{"compound": "As3GaIn3P", "space_group": "Pmm2, #25", "system": "neutral As antisite on the In site (site 1 of 3), relative to the pure elements, supercell of 32 atoms", "method": "PBEsol", "formation energy [eV]": 1.73}
{"compound": "BiILaNa", "space_group": "P4/mmm, #123", "system": "neutral I vacancy, relative to the pure elements, supercell of 32 atoms", "method": "PBE", "remark": "doubtful", "formation energy [eV]": 3.21}
{"compound": "monoclinic InGaO3", "space_group": "C2/m", "system": "neutral Li interstitial, 30-atom cell, from the pure elements", "method": "SevenNet-l3i5 (machine-learned potential)", "formation energy [eV]": -0.93}
{"compound": "2H-molybdenum diselenide", "space_group": "P6_3/mmc, #194", "system": "neutral Mo antisite on the Se site, 24-atom simulation cell, Mo-rich chemical potentials", "method": "r²SCAN+rVV10", "formation energy [eV]": 3.80}
{"compound": "HfN2Zr", "space_group": "P-1, #2", "system": "neutral H interstitial defect, relative to the pure elements, supercell of 32 atoms", "method": "PBE", "formation energy [eV]": 1.36}
{"compound": "InAlAsSb", "space_group": "R3m", "system": "neutral In-on-Sb antisite, 28-atom cell, from the pure elements", "method": "PET-MAD-S 1.6 (machine-learned potential)", "formation energy [eV]": 1.41}
{"compound": "CdMgO3Zn", "space_group": "P3m1, #156", "system": "neutral Zn antisite on the Mg site, relative to the pure elements, supercell of 24 atoms", "method": "PBEsol+D3(BJ)", "remark": "doubtful: it includes the strain energy of another functional's geometry", "formation energy [eV]": 2.90}
{"compound": "diamond-cubic Ge", "space_group": "Fd-3m", "system": "neutral Ge vacancy, 32-atom cell, from the pure elements", "method": "GFN1-xTB (tight binding)", "formation energy [eV]": 1.15, "experiment": "Ge (Fd-3m): vacancy formation energy = 2 eV (quenching)"}
{"compound": "CoFeNi", "space_group": "P3m1, #156", "system": "neutral Co antisite on the Fe site, relative to the pure elements, supercell of 27 atoms", "method": "r2SCAN", "remark": "doubtful: it includes the strain energy of another functional's geometry", "formation energy [eV]": -0.08}
{"compound": "AlGe2SbTe5", "space_group": "P3m1, #156", "system": "neutral Te vacancy (next to 3 Ge and 3 Sb), relative to the pure elements, supercell of 36 atoms", "method": "r²SCAN+rVV10", "remark": "doubtful: it includes the strain energy of another functional's geometry", "formation energy [eV]": 2.13}
{"compound": "Br3Cs2I3Mg2", "space_group": "P-6m2, #187", "system": "neutral Cs vacancy (site 1 of 2), relative to the pure elements, supercell of 30 atoms", "method": "MACE-MPA-0 (machine-learned potential)", "formation energy [eV]": 3.03}
{"compound": "HfSiO4", "space_group": "Cmmm", "system": "neutral H interstitial, 24-atom cell, from the pure elements", "method": "MACE-MPA-0 (machine-learned potential)", "formation energy [eV]": 0.09}